Calculated properties

With r2SCAN+rVV10//rev-vdW-DF2, we obtain for the reaction Rh(EtCp)(chd)* → Rh(EtCp)* + chd* on Rh(211) (chd: 1,3-cyclohexadiene) (remark: the same calculation in rev-vdW-DF2 missed its lab check; an adsorbate's ring lies on the surface, and has nearly left its metal; DFT didn't follow the whole path; the slab's lower magnetic state isn't used) an activation energy from the adsorbed reactant of 0.15 eV. With HSE06 ΔSCF on r2SCAN geometries, we obtain for an O atom (neighbours Ga at 1.82 Å (which has 4 O), Ga at 1.97 Å (4 O), In at 2.10 Å (5 O); 2.28 Å from the defect) at an O vacancy (charge +2; the missing O was bonded to 1 In and 2 Ga; nearest metals Ga at 2.2 Å, In at 2.3 Å, Ga at 2.7 Å, Ga at 2.9 Å and Ga at 3.3 Å) in amorphous oxide of In and Ga in the atomic ratio 1:5 (remark: not checked against measurements; a learned potential made the glass; without the cell's charged background, about 0.2 eV higher per unit of positive charge) a ΔBE(O 1s) relative to the O mean in the defect-free film of 0.74 eV. Calculations on CH₂N on Al-terminated NiAl(100) with optB88-vdW//rev-vdW-DF2 (remark: the same calculation in rev-vdW-DF2 missed its lab check) yield a formation energy taking CH₄(g), NH₃(g) and H₂(g) as reference states of 0.29 eV. With r2SCAN with HSE06 band edges, we obtain for interstitial Pd in MgZn3Se4 [P-43m] (an ordered alloy, in the growth that favours it most, with chemical potentials relative to the elements of -0.17 eV for Pd) (remark: a lower state may be missing; the defect may not keep this charge in a larger cell; an unsure finite-size correction; not checked against measurements) a formation energy in the +3 charge state with the Fermi level at the valence band maximum of 1.11 eV. With RPBE//r2SCAN+rVV10, we obtain for the reaction O-Ru(EtCp)* + O3 → O-Ru(EtCpO3)* (oxidant's insertion; following O-H* + Ru(EtCp)(dmpd) → O-Ru(EtCp)* + Hdmpd; the grafted Ru is bonded to one O and one OH of the surface; dmpd = 2,4-dimethylpentadienyl) on α-cristobalite SiO2(101) with 4.9 single silanols per nm² (1.63 nm² cell) (remark: not checked against measurements; a spin crossing wasn't calculated; its electronic state is in doubt; one determinant describes ozone poorly) a transition-state energy relative to the separated reactants of 0.45 eV and a reverse reaction barrier, largest minimum-to-saddle-point rise of 0.59 eV. With r2SCAN+rVV10, we obtain for GaN(101̄0) whose top Ga and N atoms carry one OH and one H respectively, after adsorbing 4.1 HF per nm² (in-plane supercell area: 0.99 nm2) (remark: a rebuilt layer, which a real surface needn't reach) a ΔE_vac vs. the unmodified surface (referenced to the potential deep in the slab) of -0.36 eV. Calculations on Hf-site Zn in hafnon (HfSiO₄) (N↑ − N↓ equivalent to 0 μB at q = 0 and 1 μB at q = -1, higher-lying local minimum at q = -1) with DD-r2SCAN (remark: one charge is never the lowest (negative U)) yield a mass-weighted displacement ΔQ between charge states 0 and -1 of 6.35 amu^½ Å and a maximum atomic displacement between charge states 0 and -1 of 0.90 Å. Calculations on an isolated Mo adatom at a close-packed step edge of Nb(110) with transition-state theory on RPBE with PBEsol's prefactor (remark: the same calculation in r2SCAN+rVV10 missed its lab check on barriers; the adatom is metastable, as it's lower once it enters or rearranges the surface; the slab's magnetism may be an artefact) yield a terrace hopping rate per path at 25 °C of 2.4e+06 s⁻¹, a terrace hopping rate per path at 100 °C of 3.6e+07 s⁻¹, a terrace hopping rate per path at 250 °C of 7.9e+08 s⁻¹ and a terrace hopping rate per path at 400 °C of 4.4e+09 s⁻¹.